[r2SCAN+U] Ba4FeO12Ru2Sr (space group P4, #75) (remark: the magnetic order is undecided): maximum local magnetic moment = 3.80 Bohr magnetons, spontaneous magnetization = 0.00 T
[r2SCAN meta-GGA] LiNi8O9 (space group R-3, #148): maximum local magnetic moment = 1.54 Bohr magnetons, spontaneous magnetization = 0.00 T, abs((N_↑ − N_↓)/(N_↑ + N_↓)) at EF = 0.00 %, energy gain of the FM state over the most stable alternative spin configuration = -87 meV per magnetic atom
[r2SCAN meta-GGA] Ba4CrHfMo2O12 (space group R-3m, #166): maximum local magnetic moment = 2.26 Bohr magnetons, spontaneous magnetization = 0.00 T, abs((N_↑ − N_↓)/(N_↑ + N_↓)) at EF = 100 %
[r2SCAN meta-GGA] O3RaTc (space group Pm-3m, #221): maximum local magnetic moment = 1.52 Bohr magnetons, spontaneous magnetization = 0.00 T, energy gain of the FM state over the most stable alternative spin configuration = -389 meV per magnetic atom
[r2SCAN meta-GGA] CoPt2 (space group I4/mmm, #139): maximum local magnetic moment = 2.26 Bohr magnetons, spontaneous magnetization = 0.76 T, abs((N_↑ − N_↓)/(N_↑ + N_↓)) at EF = 45 %, energy gain of the FM state over the most stable alternative spin configuration = 39 meV per magnetic atom
[r2SCAN meta-GGA] CoTaZn2 (space group Fm-3m, #225): maximum local magnetic moment = 1.60 Bohr magnetons, spontaneous magnetization = 0.00 T, abs((N_↑ − N_↓)/(N_↑ + N_↓)) at EF = 0.00 %, energy gain of the FM state over the most stable alternative spin configuration = -107 meV per magnetic atom
[r2SCAN meta-GGA] Fe7W6 (space group R-3m, #166): maximum local magnetic moment = 2.63 Bohr magnetons, spontaneous magnetization = 0.00 T, abs((N_↑ − N_↓)/(N_↑ + N_↓)) at EF = 0.00 %, energy gain of the FM state over the most stable alternative spin configuration = -10 meV per magnetic atom
[r2SCAN meta-GGA] CCoY (space group P4_2/mmc, #131): maximum local magnetic moment = 1.38 Bohr magnetons, spontaneous magnetization = 0.00 T, abs((N_↑ − N_↓)/(N_↑ + N_↓)) at EF = 0.00 %, energy gain of the FM state over the most stable alternative spin configuration = -67 meV per magnetic atom